First-principles data

monoclinic zirconia [No. 14], O vacancy, charge +2, on the O site with 3 Zr at 2.05 to 2.16 Å, atom: Zr with 6 O at 2.04 to 2.22 Å, 2.3 Å from the defect / r2SCAN ΔSCF (remark: such values missed their lab check, which had only other elements) / Zr 3d binding energy shift with respect to the pristine bulk 0.48 eV / initial-state component of the zirconium 3d XPS chemical shift, referenced to the defect-free host 0.49 eV / ΔE$_B$(Zr 3d) due to final-state effects (vs. the pristine host) -0.01 eV